Calculated properties

Ge2Si in Imm2, at 2 GPa; HSE06 hybrid DFT; computed smallest valence-to-conduction band gap at the same k-point 1.718 eV
MoSTe in R3m, no. 160; PBE+D3(BJ); volume per atom 20.4 Å^3/atom
InGaZnO4 in R3m, -1.5% uniaxial strain along [0001]; DFT (PBEsol); CBM effective mass 0.19 m₀; vs observed: unstrained InGaZnO4 (amorphous): electron mass = 0.34 m_e
Al2GaYN4 in P3m1, no. 156, at the lattice parameters of InGaAl2N4; DFT (PBE); average nearest-neighbor distance 1.940 angstrom; mean bond length between the Y site and its 4 nearest neighbours 2.161 angstrom
ordered CdSe0.5Te0.5 in P3m1, no. 156; PBE+rVV10L; ΔEf -0.46 eV per atom
YGe2NbO8 in I-4, no. 82, -1% strain applied along the [100] axis; DFT (PBEsol); volume per atom 10.5 Å^3/atom
orthorhombic perovskite TiBaO3, +1.5% biaxial strain in (001), no Poisson relaxation; DFT (PBE); average nearest-neighbor distance 2.071 angstrom; shortest center-to-vertex distance in the O coordination polyhedron 1.843 angstrom; maximum first-shell bond length around oxygen 2.036 angstrom
ordered Ta0.5Nb0.5C in R-3m, no. 166, +2.25% strain applied along the [0001] axis; PW91; computed VBM–CBM gap 0.00 eV
MgBa2Cl6 in P-3m1, no. 164; BLYP+D3(BJ); direction-averaged hole mass mh (harmonic mean) 4.000 m₀
Pb2ScTaO6 in Pmm2; MACE-MPA-0 (machine-learned potential); wavenumber of the lowest-lying optical phonon at the Brillouin zone centre (negative if imaginary) -75.14 cm^-1
LiTaS2 in P63/mmc, no. 194; DFT (PBEsol) (remark: doubtful: the gap is so narrow that the bands may be crossed or inverted); computed smallest valence-to-conduction band gap at the same k-point 0.724 eV
Cr4PrGe2 in P42/mnm, no. 136; DFT (PBE); volume per atom 16.2 Å^3/atom